First-principles data

## the Al vacancy on Al/Sc-terminated L12 Al3Sc(100), ideal cut, lowest-energy termination
r2SCAN results
remark: not checked against measurements; uses lower magnetic states in which it wasn't relaxed
effective formation energy (against the bulk, stoichiometric crystal at 300 °C): 1.12 eV

## the Si adatom on Si/Ti-terminated FeB-type TiSi(101), ideal cut, lowest-energy termination
RPBE results
remark: not checked against measurements
effective formation energy (against the bulk, stoichiometric crystal at 300 °C): 0.29 eV

## Cu adatom on the mixed Al–Cu termination of C2/m CuAl(201̄), topmost atoms moved to the most stable positions found in the ideal cut's cell, axes with β = 125°
RPBE results
remark: not checked against measurements; this form of the face wouldn't be stable in equilibrium
effective formation energy (against the bulk, stoichiometric crystal at 300 °C): 0.52 eV

## dipalladium silicide (Pd₂Si) (P6̄2m), Si_Pd–V_Pd defect complex
r2SCAN results
remark: this method missed its lab check on diffusion in compounds; its lowest form is 2 × Pd vacancy plus Si interstitial; may not be converged with the cell's size; may depend on the cell's size; the crystal distorts easily, so it may depend on the cell
effective formation energy (stoichiometric crystal at 300 °C): 2.33 eV

## silicon vacancy on the (0001)-oriented surface of C40-structured VSi₂ with both Si and V in the terminating layer, ideal, unreconstructed surface
PBEsol results
remark: not checked against measurements; its lowest form is V vacancy plus V on Si's site; uses lower magnetic states in which it wasn't relaxed; this ideal face wouldn't be stable in equilibrium
effective formation energy (against the bulk, stoichiometric crystal at 300 °C): 0.95 eV

## Hf surface vacancy on FeB-structured HfSi(001) with mixed Hf–Si termination, most stable bulk-truncated termination
PBEsol results
remark: not checked against measurements; this ideal face wouldn't be stable in equilibrium
effective formation energy (against the bulk, stoichiometric crystal at 300 °C): 0.68 eV